Calculated properties

1. Ti₃CrC [C2]: r²SCAN density 4.89 g/cm³, energy above competing phases 57 meV/atom, cohesive energy 5.42 eV/atom, states at Fermi level 0.60 per eV per atom